{"compound": "Sr₂YRh₄Sb₃", "space_group": "P-4m2", "method": "DFT (r2SCAN)", "absorption of a small sphere in water (400 to 700 nm) [μm²/μm³]": 17, "absorption of a small sphere in water (700 to 1350 nm) [μm²/μm³]": 7.4}
{"compound": "PtInSb", "space_group": "P4/nmm", "method": "DFT (r2SCAN)", "states at the Fermi level per eV per atom of its element (Pt 5d)": 0.27, "states at the Fermi level per eV per atom of its element (In 5s)": 0.095, "states at the Fermi level per eV per atom of its element (In 5p)": 0.27, "states at the Fermi level per eV per atom of its element (Sb 5s)": 0.11, "states at the Fermi level per eV per atom of its element (Sb 5p)": 0.51}